Within r2SCAN+U, trigonal Ba$_{2}$YCo$_{2}$F$_{11}$ (P3$_{2}$) is found to have a number of 5p electrons per barium atom in filled states of 5.9, an occupied Ba 5p band center relative to the valence band maximum of -10.39 eV, a number of 4d electrons per yttrium atom in filled states of 1.0, an occupied Y 4d band center relative to the valence band maximum of -4.39 eV, a number of 3d electrons per cobalt atom in filled states of 7.1 and an occupied Co 3d band center relative to the valence band maximum of -2.28 eV. rhombohedral La$_{2}$HfCo$_{9}$ (R$\bar{3}$m) was studied in DFT (r2SCAN), where its number of 5d electrons per lanthanum atom in filled states equals 2.7, its centroid of the occupied La 5d PDOS (E$_{F}$ = 0) equals -2.54 eV, its number of 4f electrons per lanthanum atom in filled states equals 0.3, its centroid of the occupied La 4f PDOS (E$_{F}$ = 0) equals -1.55 eV, its number of 5d electrons per hafnium atom in filled states equals 3.0 and its centroid of the occupied Hf 5d PDOS (E$_{F}$ = 0) equals -2.77 eV. Within DFT (r2SCAN), Ba2AgAu3Zn4 (P-4m2) is found to have a number of 5p electrons per barium atom in filled states of 6.0, a centroid of the occupied Ba 5p PDOS (E$_{F}$ = 0) of -13.83 eV, a number of 4d electrons per silver atom in filled states of 9.9, a centroid of the occupied Ag 4d PDOS (E$_{F}$ = 0) of -5.10 eV, a number of 5d electrons per gold atom in filled states of 9.8 and a centroid of the occupied Au 5d PDOS (E$_{F}$ = 0) of -4.74 eV. Within DFT (r2SCAN), TaV3Ga2 (C2/m) is found to have a number of 4p electrons per gallium atom in filled states of 2.5 and a centroid of the occupied Ga 4p PDOS (E$_{F}$ = 0) of -3.19 eV. Within r2SCAN+U, monoclinic Zn$_{3}$Ni$_{2}$Mn$_{4}$O$_{12}$ (C2/c) is found to have a number of 2p electrons per oxygen atom in filled states of 5.1 and an occupied O 2p band center relative to the valence band maximum of -4.22 eV. LaCuGa4 (Cmcm) was studied in DFT (r2SCAN), where its number of 4s electrons per gallium atom in filled states equals 1.1, its centroid of the occupied Ga 4s PDOS (E$_{F}$ = 0) equals -6.13 eV, its number of 4p electrons per gallium atom in filled states equals 2.0 and its centroid of the occupied Ga 4p PDOS (E$_{F}$ = 0) equals -3.33 eV. Within DFT (r2SCAN), trigonal Eu$_{3}$ZnNb$_{2}$O$_{9}$ (P$\bar{3}$m1) is found to have a number of 5d electrons per europium atom in filled states of 0.8, an occupied Eu 5d band center relative to the valence band maximum of -5.67 eV, a number of 4f electrons per europium atom in filled states of 6.9, an occupied Eu 4f band center relative to the valence band maximum of -0.13 eV, a number of 3d electrons per zinc atom in filled states of 9.9 and an occupied Zn 3d band center relative to the valence band maximum of -6.66 eV. Within DFT (r2SCAN), monoclinic La$_{2}$CoCuGa (P2$_{1}$/m) is found to have a number of 5d electrons per lanthanum atom in filled states of 2.3, a centroid of the occupied La 5d PDOS (E$_{F}$ = 0) of -1.77 eV, a number of 4f electrons per lanthanum atom in filled states of 0.2, a centroid of the occupied La 4f PDOS (E$_{F}$ = 0) of -1.40 eV, a number of 3d electrons per cobalt atom in filled states of 7.8 and a centroid of the occupied Co 3d PDOS (E$_{F}$ = 0) of -2.14 eV. NbB3 (C2/c) was studied in DFT (r2SCAN), where its number of 4d electrons per niobium atom in filled states equals 4.1, its centroid of the occupied Nb 4d PDOS (E$_{F}$ = 0) equals -4.28 eV, its number of 2p electrons per boron atom in filled states equals 2.4 and its centroid of the occupied B 2p PDOS (E$_{F}$ = 0) equals -6.10 eV. Within DFT (r2SCAN), Pd3Bi (I4/mmm) is found to have a number of 4d electrons per palladium atom in filled states of 9.4, a centroid of the occupied Pd 4d PDOS (E$_{F}$ = 0) of -2.68 eV, a number of 6s electrons per bismuth atom in filled states of 1.7, a centroid of the occupied Bi 6s PDOS (E$_{F}$ = 0) of -11.23 eV, a number of 6p electrons per bismuth atom in filled states of 3.0 and a centroid of the occupied Bi 6p PDOS (E$_{F}$ = 0) of -4.34 eV. Within r2SCAN+rVV10, rhombohedral CrTi$_{3}$Te$_{8}$ (R$\bar{3}$m) is found to have a number of 5p electrons per tellurium atom in filled states of 4.4 and a centroid of the occupied Te 5p PDOS (E$_{F}$ = 0) of -2.56 eV. monoclinic ZrNbTe$_{4}$ (P2/m) was studied in r2SCAN+rVV10, where its number of 5p electrons per tellurium atom in filled states equals 4.2 and its centroid of the occupied Te 5p PDOS (E$_{F}$ = 0) equals -2.98 eV. hexagonal Ni$_{3}$InGe$_{2}$ (P6/mmm) was studied in DFT (r2SCAN), where its number of 4s electrons per germanium atom in filled states equals 1.5, its centroid of the occupied Ge 4s PDOS (E$_{F}$ = 0) equals -9.39 eV, its number of 4p electrons per germanium atom in filled states equals 2.9 and its centroid of the occupied Ge 4p PDOS (E$_{F}$ = 0) equals -4.27 eV. monoclinic LaAuZn$_{11}$ (C2/m) was studied in DFT (r2SCAN), where its number of 5d electrons per lanthanum atom in filled states equals 3.4, its centroid of the occupied La 5d PDOS (E$_{F}$ = 0) equals -2.09 eV, its number of 4f electrons per lanthanum atom in filled states equals 0.2, its centroid of the occupied La 4f PDOS (E$_{F}$ = 0) equals -1.91 eV, its number of 5d electrons per gold atom in filled states equals 9.7 and its centroid of the occupied Au 5d PDOS (E$_{F}$ = 0) equals -5.38 eV. Ti2PtGe2 (C2/m) was studied in DFT (r2SCAN), where its number of 3d electrons per titanium atom in filled states equals 2.9, its centroid of the occupied Ti 3d PDOS (E$_{F}$ = 0) equals -1.90 eV, its number of 5d electrons per platinum atom in filled states equals 8.9, its centroid of the occupied Pt 5d PDOS (E$_{F}$ = 0) equals -4.61 eV, its number of 4s electrons per germanium atom in filled states equals 1.4 and its centroid of the occupied Ge 4s PDOS (E$_{F}$ = 0) equals -9.69 eV. Within DFT (r2SCAN), monoclinic CuGaGe$_{13}$Si$_{17}$ (Pm) is found to have a number of 3d electrons per copper atom in filled states of 9.7, a centroid of the occupied Cu 3d PDOS (E$_{F}$ = 0) of -3.48 eV, a number of 4s electrons per gallium atom in filled states of 1.2, a centroid of the occupied Ga 4s PDOS (E$_{F}$ = 0) of -6.51 eV, a number of 4p electrons per gallium atom in filled states of 1.9 and a centroid of the occupied Ga 4p PDOS (E$_{F}$ = 0) of -3.47 eV. Fe2NbGe (Fm-3m) was studied in DFT (r2SCAN), where its number of 4p electrons per germanium atom in filled states equals 3.1 and its centroid of the occupied Ge 4p PDOS (E$_{F}$ = 0) equals -4.65 eV. Within DFT (r2SCAN), orthorhombic CaLaGe$_{3}$ (Cmcm) is found to have a number of 5d electrons per lanthanum atom in filled states of 2.1, a centroid of the occupied La 5d PDOS (E$_{F}$ = 0) of -2.35 eV, a number of 4f electrons per lanthanum atom in filled states of 0.2, a centroid of the occupied La 4f PDOS (E$_{F}$ = 0) of -1.33 eV, a number of 4s electrons per germanium atom in filled states of 1.4 and a centroid of the occupied Ge 4s PDOS (E$_{F}$ = 0) of -8.62 eV. Pd5PbP (P4/mmm) was studied in DFT (r2SCAN), where its number of 4d electrons per palladium atom in filled states equals 9.3, its centroid of the occupied Pd 4d PDOS (E$_{F}$ = 0) equals -3.39 eV, its number of 6s electrons per lead atom in filled states equals 1.6, its centroid of the occupied Pb 6s PDOS (E$_{F}$ = 0) equals -9.23 eV, its number of 6p electrons per lead atom in filled states equals 2.5 and its centroid of the occupied Pb 6p PDOS (E$_{F}$ = 0) equals -4.09 eV. orthorhombic ZrRhPdAu (Pmmm) was studied in DFT (r2SCAN), where its number of 4d electrons per zirconium atom in filled states equals 2.9, its centroid of the occupied Zr 4d PDOS (E$_{F}$ = 0) equals -3.97 eV, its number of 4d electrons per rhodium atom in filled states equals 8.4, its centroid of the occupied Rh 4d PDOS (E$_{F}$ = 0) equals -3.10 eV, its number of 4d electrons per palladium atom in filled states equals 9.3 and its centroid of the occupied Pd 4d PDOS (E$_{F}$ = 0) equals -4.05 eV. Within DFT (r2SCAN), monoclinic Au$_{2}$InSb (Pm) is found to have a number of 5d electrons per gold atom in filled states of 9.6, a centroid of the occupied Au 5d PDOS (E$_{F}$ = 0) of -4.92 eV, a number of 5s electrons per indium atom in filled states of 1.5, a centroid of the occupied In 5s PDOS (E$_{F}$ = 0) of -5.18 eV, a number of 5p electrons per indium atom in filled states of 1.9 and a centroid of the occupied In 5p PDOS (E$_{F}$ = 0) of -3.88 eV. tetragonal Ti$_{8}$Ni$_{3}$Ru (P4/mmm) was studied in DFT (r2SCAN), where its number of 3d electrons per titanium atom in filled states equals 2.9, its centroid of the occupied Ti 3d PDOS (E$_{F}$ = 0) equals -1.57 eV, its number of 3d electrons per nickel atom in filled states equals 8.8, its centroid of the occupied Ni 3d PDOS (E$_{F}$ = 0) equals -2.49 eV, its number of 4d electrons per ruthenium atom in filled states equals 7.4 and its centroid of the occupied Ru 4d PDOS (E$_{F}$ = 0) equals -2.77 eV. hexagonal Ir$_{2}$Ta$_{9}$S$_{6}$ (P$\bar{6}$2m) was studied in DFT (r2SCAN), where its number of 5d electrons per iridium atom in filled states equals 7.7, its centroid of the occupied Ir 5d PDOS (E$_{F}$ = 0) equals -4.20 eV, its number of 5d electrons per tantalum atom in filled states equals 4.0, its centroid of the occupied Ta 5d PDOS (E$_{F}$ = 0) equals -3.28 eV, its number of 3p electrons per sulfur atom in filled states equals 4.4 and its centroid of the occupied S 3p PDOS (E$_{F}$ = 0) equals -5.40 eV. monoclinic GaHf$_{6}$N$_{3}$ (P2$_{1}$/m) was studied in DFT (r2SCAN), where its number of 2p electrons per nitrogen atom in filled states equals 4.1 and its centroid of the occupied N 2p PDOS (E$_{F}$ = 0) equals -5.40 eV.